{"compound": "PbSe", "system": "2D sheet", "method": "DFT (r2SCAN)", "remark": "doubtful", "CBM depth below vacuum [eV]": 4.35}
{"compound": "ordered Mg0.5Zn0.5O", "space_group": "P3m1", "method": "DFT (PBEsol)", "remark": "doubtful", "hole eff. mass (directional harmonic avg.) [m₀]": 0.743}
{"compound": "Rb2Ge2H5Br", "space_group": "P4/mmm", "method": "DFT (PBE)", "enthalpy of formation [eV per atom]": -0.05}
{"compound": "ordered Hf0.5Zr0.5", "space_group": "Cmmm", "method": "DFT (PBE)", "mean atomic volume [Å³ per atom]": 22.6}